Calculated properties

bond-breaking step Si2H6* → SiH3SiH2* + H* on fluorine-precovered ruthenium (0001), 11.8 F nm⁻², 1.02 nm² cell by harmonic transition-state theory on RPBE//rev-vdW-DF2 (remark: the barrier may be too high, as the path starts above the reactants' lowest state; any barrier to entering the layer is left out; an earlier saddle may be higher) → base-10 logarithm of the reaction probability per incident gas molecule at 300 °C, if not blocked by the layer -9.5